a (11-20)-oriented PtPd2Au surface [#12] (6.9 Å film) was studied in DFT-PBEsol, where its computed band gap equals 0.00 eV. Sr2P [#227] was studied in MS-PBEl, where its computed band gap equals 0.00 eV. Within DFT (LDA), Ta3Cr2Mn [#65] is found to have a computed band gap of 0.00 eV. Within vdW-DF3-opt2, a (100)-oriented slab of HfGeTe (about 10 Å thick, with Sn for the outermost Ge) is found to have a computed band gap of 0.00 eV.